{"compound": "SrSnF6", "space_group": "Fm-3m", "system": "(001) surface, 8.7 Å film", "method": "PBEsol+D3(BJ)", "electron affinity χ [eV]": 4.1}
{"compound": "CsKZn2As2", "space_group": "P-3m1", "system": "(11-20) surface, 6.3 Å film", "method": "DFT-HSE06", "electron affinity χ [eV]": 2.5}
{"compound": "copper(II) tetracyanidoborate", "system": "V_{C} (q = 0) center (site 1 of 3) in a sheet, 19-atom cell", "method": "DFT-HSE06", "remark": "doubtful", "electron affinity χ [eV]": 5.0}
{"compound": "CsInBr3", "space_group": "Fm-3m", "system": "(110)-oriented surface, 8.0 Å film", "method": "HISS", "electron affinity χ [eV]": 3.6}
{"compound": "YAgSe2", "space_group": "P-3m1", "system": "(10-10)-oriented surface, 13.9 Å film", "method": "DFT-PBEsol", "electron affinity χ [eV]": 4.3}
{"compound": "Sn2S3Te", "system": "2D sheet", "method": "HISS", "electron affinity χ [eV]": 5.2}
{"compound": "calcium molybdenum oxide", "space_group": "I41/amd", "system": "(110)-oriented surface, 10.4 Å film", "method": "DFT-r2SCAN", "electron affinity χ [eV]": 3.9}
{"compound": "Mg2MnGaN4", "space_group": "Pmn21", "system": "(110)-oriented surface, 8.5 Å film", "method": "DFT-r2SCAN", "electron affinity χ [eV]": 3.1}
{"compound": "Na5HCl4", "space_group": "R-3m", "system": "(11-20) surface, 7.8 Å film", "method": "r²SCAN-L", "electron affinity χ [eV]": 1.4}
{"compound": "Pb2STe", "space_group": "R3m", "system": "(11-20) surface, 12.8 Å film", "method": "DFT-r2SCAN", "electron affinity χ [eV]": 3.4}
{"compound": "Na2Li2SrP2", "space_group": "R-3m", "system": "(11-20)-oriented surface, 4.4 Å film", "method": "DFT-r2SCAN", "electron affinity χ [eV]": 2.1}
{"compound": "K2MgH4", "space_group": "I4/mmm", "system": "(001)-oriented surface, 13.4 Å film", "method": "HSEsol", "electron affinity χ [eV]": 0.6}
{"compound": "ullmannite-type IrBiSe", "system": "(001)-oriented surface, 6.3 Å film", "method": "DFT-r2SCAN", "electron affinity χ [eV]": 4.3}
{"compound": "ScCuOS", "space_group": "P4/nmm", "system": "(101) surface, 13.2 Å film", "method": "HLE17", "remark": "doubtful: the cells may differ in a second way, such as a distortion that only some of them made, so their differences needn't come from the stated change", "electron affinity χ [eV]": 4.4}
{"compound": "MgPb4S2Se3", "space_group": "R3m", "system": "(11-20)-oriented surface, 6.2 Å film", "method": "DFT (LDA)", "remark": "doubtful: the cells may differ in a second way, such as a distortion that only some of them made, so their differences needn't come from the stated change", "electron affinity χ [eV]": 4.3}
{"compound": "WMoS2Se2", "space_group": "C2/m", "system": "2D sheet, 1 layer", "method": "DFT-r2SCAN", "remark": "doubtful", "electron affinity χ [eV]": 3.6}
{"compound": "Ba2CrO3F", "space_group": "P4/nmm", "system": "(100)-oriented surface, 7.9 Å film", "method": "HISS", "electron affinity χ [eV]": 1.0}
{"compound": "NaBaHgBi", "space_group": "F-43m", "system": "(110)-oriented surface, 5.7 Å film", "method": "DFT-HSE06", "electron affinity χ [eV]": 2.2}
{"compound": "YGaI4", "space_group": "C2/m", "system": "sheet, 1 layer", "method": "HISS", "electron affinity χ [eV]": 3.6}
{"compound": "osmium ditelluride", "system": "slab model of the (010) surface, about 13 Å thick", "method": "optB88-vdW", "electron affinity χ [eV]": 4.8}
{"compound": "MnTeMoO6", "system": "2D sheet", "method": "HSE03", "electron affinity χ [eV]": 4.7}
{"compound": "BaBi2O4", "space_group": "R-3m", "system": "2D sheet, 3 layers", "method": "PBEsol+D3(BJ)", "electron affinity χ [eV]": 2.1}
{"compound": "InSe2", "space_group": "C2/m", "system": "2D sheet, 3 layers", "method": "rVV10", "electron affinity χ [eV]": 5.6}
{"compound": "CdSnO3", "space_group": "Pnma", "system": "(100) surface, 8.4 Å film", "method": "DFT (LDA)", "electron affinity χ [eV]": 5.9}
{"compound": "Hf2Zr3Se10", "space_group": "C2/m", "system": "2D sheet, 2 layers", "method": "rVV10", "electron affinity χ [eV]": 5.2}
{"compound": "GeSbTe", "space_group": "Pnna", "system": "sheet, 2 layers", "method": "HSE06+D3(BJ)", "electron affinity χ [eV]": 3.8}
{"compound": "MgSiPAs", "system": "slab model of the (010) surface, about 8 Å thick ({110} on the underlying tetragonal axes), with Sb for the outermost As", "method": "mBEEF", "electron affinity χ [eV]": 4.3}
{"compound": "Ca3Ga2Ge4", "space_group": "C2/m", "system": "(010)-oriented surface, 4.1 Å film", "method": "DFT-HSE06", "electron affinity χ [eV]": 3.6}
{"compound": "RbNa2TaSe4", "space_group": "I-42m", "system": "(100)-oriented surface, 15.1 Å film", "method": "DFT (LDA)", "electron affinity χ [eV]": 4.1}
{"compound": "InGaNAs", "space_group": "R3m", "system": "(11-20)-oriented surface, 5.6 Å film", "method": "r²SCAN+D3(BJ)", "electron affinity χ [eV]": 4.5}
{"compound": "RbInPo", "space_group": "Cmcm", "system": "(001)-oriented surface, 11.0 Å film", "method": "DFT-HSE06", "electron affinity χ [eV]": 2.7}
{"compound": "Na2Nb2Se3S", "space_group": "P3m1", "system": "(11-20)-oriented surface, 8.7 Å film", "method": "HISS", "electron affinity χ [eV]": 4.0}